DFT results

Q: What does RPBE+D3 give for hexagonal Li<sub>2</sub>AuAgSn<sub>2</sub> in #187 ((0001) biaxial strain, ε = +1%)?
A: The near-Fermi-level density of states (DOS, window half-width ≈ 0.2 eV) is 0.290 states/eV per atom, the E(ε) − E(0) is 1.970 meV/atom and the average in-plane stress (σ<sub>xx</sub> + σ<sub>yy</sub>)/2 (tensile > 0) is 1.446 GPa.

Q: What does optB86b-vdW give for a 2D slab of ordered MoSe<sub>0.5</sub>Te<sub>1.5</sub> (isotropic in-plane strain of +0.75%)?
A: The near-Fermi-level density of states (DOS, window half-width ≈ 0.2 eV) is 0.323 states/eV per atom.

Q: What does GGA-PBE give for orthorhombic ZrVW in #74 (-1.5% (001) biaxial strain, out-of-plane dimension fixed)?
A: The near-Fermi-level density of states (DOS, window half-width ≈ 0.2 eV) is 1.129 states/eV per atom, the E(ε) − E(0) is 10.47 meV/atom and the average in-plane stress (σ<sub>xx</sub> + σ<sub>yy</sub>)/2 (tensile > 0) is -6.379 GPa.

Task: estimate the LDA result for CuGaZn in Pmmm.
Answer: near-Fermi-level density of states (DOS, window half-width ≈ 0.2 eV) 0.282 states/eV per atom and average band velocity magnitude at E<sub>F</sub> 10.88 10⁵ m/s

Q: What does WC give for trigonal RuCo in #156?
A: The near-Fermi-level density of states (DOS, window half-width ≈ 0.2 eV) is 1.008 states/eV per atom, the spin polarisation near the Fermi level is -10.73 % and the largest atomic spin magnetic moment is 1.389 μB.

Task: estimate the GGA-PBEsol result for HfSnSe4 in Cmmm.
Answer: near-Fermi-level density of states (DOS, window half-width ≈ 0.2 eV) 0.220 states/eV per atom

Q: What does LAK give for orthorhombic TaW in #65 ((001) biaxial strain, ε = +2.4%)?
A: The near-Fermi-level density of states (DOS, window half-width ≈ 0.2 eV) is 0.712 states/eV per atom, the average band velocity magnitude at E<sub>F</sub> is 6.237 10⁵ m/s, the E(ε) − E(0) is 20.68 meV/atom and the average in-plane stress (σ<sub>xx</sub> + σ<sub>yy</sub>)/2 (tensile > 0) is 7.674 GPa.

Task: estimate the LDA result for tetragonal Hf<sub>2</sub>ZrNb<sub>2</sub>N<sub>5</sub> in #107.
Answer: near-Fermi-level density of states (DOS, window half-width ≈ 0.2 eV) 0.350 states/eV per atom

Task: estimate the LDA result for tetragonal La<sub>2</sub>NiSiS<sub>6</sub> in #123 (15 GPa).
Answer: near-Fermi-level density of states (DOS, window half-width ≈ 0.2 eV) 0.325 states/eV per atom

Q: What does GGA-PBE give for orthorhombic Ni<sub>4</sub>AuCuSn<sub>2</sub> in #38 (under uniaxial strain of +1% in the [100] direction)?
A: The near-Fermi-level density of states (DOS, window half-width ≈ 0.2 eV) is 0.581 states/eV per atom.

Q: What does GGA-PBE give for tetragonal ZnCu<sub>2</sub> in #139?
A: The near-Fermi-level density of states (DOS, window half-width ≈ 0.2 eV) is 0.299 states/eV per atom and the average band velocity magnitude at E<sub>F</sub> is 10.88 10⁵ m/s.

Task: estimate the GGA-PBEsol result for tetragonal Ti<sub>3</sub>Ag<sub>5</sub> in #123 (lattice fixed to that of Ti<sub>3</sub>Pd<sub>5</sub>).
Answer: near-Fermi-level density of states (DOS, window half-width ≈ 0.2 eV) 0.934 states/eV per atom, spin polarisation near the Fermi level -4.93 % and largest atomic spin magnetic moment 0.163 μB

Q: What does GGA-PBEsol give for monoclinic Ag<sub>3</sub>Au<sub>3</sub>Sn<sub>2</sub> in #6?
A: The near-Fermi-level density of states (DOS, window half-width ≈ 0.2 eV) is 0.275 states/eV per atom.

Task: estimate the GGA-PBE result for hexagonal Ni<sub>2</sub>Co<sub>3</sub>Al<sub>5</sub> in #187.
Answer: near-Fermi-level density of states (DOS, window half-width ≈ 0.2 eV) 0.887 states/eV per atom, spin polarisation near the Fermi level -57.69 % and largest atomic spin magnetic moment 1.802 μB

Task: estimate the WC result for rock-salt GeC in Fm-3m.
Answer: near-Fermi-level density of states (DOS, window half-width ≈ 0.2 eV) 0.426 states/eV per atom and average band velocity magnitude at E<sub>F</sub> 7.238 10⁵ m/s

Q: What does GGA-PBEsol give for CuAl2-type CuIn<sub>2</sub> in #140 (remark: doubtful)?
A: The near-Fermi-level density of states (DOS, window half-width ≈ 0.2 eV) is 0.400 states/eV per atom.